Crystal  Space group  Case  Method  Remark  Result
bare Ru(0001)  -  reaction C6H13S* + H2O → HexSH + OH* at a full inhibitor layer of hexanethiol (bound by HexSH → C6H13S* + ½ H2; 5.7 per nm²), 1.57 nm² cell, gas at 10 Pa  transition-state theory on rev-vdW-DF2//r2SCAN+rVV10  r2SCAN+rVV10 missed its lab check on layers' densities and losses; a higher saddle may lie on the way  Arrhenius activation energy of the reaction from the adsorbed state (250 °C) 1.17 eV; log10 of the rate constant of the reaction from the adsorbed state in s⁻¹ (250 °C) 0.8; log10 of the reverse rate constant in s⁻¹ (250 °C) 11.8; log10 of the reaction probability per collision (250 °C) -20.5
B-La co-doped wurtzite AlN with 12.5% B and 12.5% La on the cation sites  -  zero stress, one Al36B6La6N48 special quasirandom structure (SQS)  r2SCAN+rVV10  -  density 3.925 g/cm³; effective polar phonon frequency (perpendicular to c) 486 cm-1; effective polar phonon frequency (along c) 483 cm-1
Mo(100) with one Mo atom 1.4 Å below the surface replaced by In  -  -  rev-vdW-DF2  this method missed its lab check on pure metals  substitution energy (In taken from gaseous InH3 minus 3/2 H2, Mo returned to solid Mo) -1.44 eV; segregation energy (from the like site 4.6 Å deep, negative if this site is favored) -0.72 eV
IGZO  #160  Sr_Ga, chemical potentials referenced to the elemental phases  HSE  not checked against measurements  formation energy with Fermi level in mid gap 1.41 eV; most stable charge with Fermi level in mid gap -1 e; formation energy with Fermi level at valence band top (charge 0) 2.19 eV; formation energy with Fermi level at valence band top (charge -1) 2.93 eV
Cu6 cluster adsorbed on clean RuO2(110)  -  best structure from the search, no reaction with the substrate  RPBE  the same calculation in r2SCAN+rVV10 missed its lab check; the slab's magnetism may be an artefact  binding energy per atom against isolated adatoms (positive if bound) 0.75 eV; energy to detach one atom as an isolated adatom 0.58 eV; energy per atom relative to the bulk metal 0.57 eV; binding energy per atom against free atoms (positive if bound) 2.47 eV; energy to split into adsorbed clusters of 4 and 2 atoms 0.39 eV; energy to split into adsorbed clusters of 3 and 3 atoms 0.81 eV
a-SiO2 with an OH site density of 4.1 sites/nm²  -  reaction O-[C3H9Si]* + WCl5 → O-WCl4* + [C3H9Si]Cl at a full inhibitor layer of (dimethylamino)trimethylsilane (bound by SiMe3(NMe2) + H* → SiC3H9* + C2H7N; 2.8 per nm²), cell footprint 1.45 nm²  rev-vdW-DF2//r2SCAN+rVV10  not checked against measurements; one patch of a glass that a learned potential made; the slab has a lower form  transition-state energy (relative to the separated reactants) 1.45 eV; activation barrier (from the adsorbed state) 1.90 eV; reaction energy (from the separated reactants to the adsorbed products) 0.69 eV; reaction energy (from the separated reactants to the separated products) 0.08 eV
PH3 adsorbed on Cl-terminated Si(100)-(2×1) with one Cl per dimer atom  -  molecularly adsorbed at 0.85 per nm²  r2SCAN+rVV10  -  net Bader charge on the adsorbate 0.01 e; vacuum level shift on adsorption 0.01 eV
HfO2  Pca21  Zr on Hf's site, in its lowest form at each charge  DD-r2SCAN  not checked against measurements  relaxation volume (charge 0) 0.6 Å³; slope of the formation energy with tensile biaxial strain in the (001) plane (charge 0) -13 meV/%; slope of the formation energy with tensile strain under uniaxial stress along [100] (charge 0) -4 meV/%
gaseous Sn(OH)2⁺  -  doublet, cation of: dihydroxotin  ωB97X-D3(BJ)  -  Sn-O distance (center to ligand) 1.914 Å; O-Sn-O angle 108 degrees
CH3CH(C)CH3* -> CH3C(C)CH3* + H* on γ-TiAl(110) with Al termination  -  -  optB88-vdW//rev-vdW-DF2  not checked against measurements  reaction energy (each species adsorbed separately) -0.03 eV
amorphous Ga2O3  -  Ga atom (bonded to 5 O at 1.80 to 2.22 Å), defect-free, quenched sample 3  HSE06 on r2SCAN geometries  such values missed their lab check; a learned potential made the glass  quadrupole coupling C_Q of ⁷¹Ga 24.5 MHz
α-Al2O3  R-3c  Au on Al's site, charge +2  HSE  -  distance from Au to O (the 3 nearest O) 1.96 Å; stretching force constant between Au and O (the 3 nearest O) 18.7 eV/Å²; distance from Au to O (the 4th to 6th nearest O) 1.97 Å; stretching force constant between Au and O (the 4th to 6th nearest O) 17.0 eV/Å²
substitutional Br at a top-layer Si site of the Si-terminated Mo3Si(110) surface  -  off-site relaxation of Br  r2SCAN+rVV10 on rescaled rev-vdW-DF2 geometries  the same calculation in rev-vdW-DF2 missed its lab check on pure metals  substitution energy (Br taken from gaseous HBr minus ½ H2, Si returned to solid Si) 0.30 eV; segregation energy (from the like site 3.2 Å deep, negative if this site is favored) -5.36 eV
trigonal barium silicide  #164  -  RPBE + Boltzmann transport with electron-phonon scattering  the same calculation in r2SCAN missed its lab check  phonon-limited resistivity at 295 K (along a) 29.7 μΩ cm; phonon-limited resistivity at 295 K (along c) 50.9 μΩ cm; phonon-limited resistivity at 295 K (from the conductivity's mean over directions) 34.4 μΩ cm; electron mean free path at 295 K, as ρλ over the phonon-limited resistivity 8.17 nm
gas-phase bond fission of NbCl5(CO) yielding NbCl4(CO) + Cl  -  -  B2GP-PLYP-D3(BJ)//ωB97X-D3(BJ)  not checked against measurements  bond dissociation energy at 0 K 2.97 eV